{"formula": "trigonal AmFeTeO6", "sg": "P-31c, no. 163", "xc": "r2SCAN+U", "magnetisation [T]": 0.099}